formula  symmetry  case  functional  ΔE<sub>RPBE</sub> vs. competing-phase mixture [meV/atom]
tetragonal Sr<sub>7</sub>PtSn<sub>8</sub>O<sub>24</sub>  No. 99  compare: mixture  RPBE against the same mixture relaxed again  52
alpha-ThSi2-type LaSi<sub>2</sub>  -  compare: mixture  RPBE against the same mixture relaxed again  -12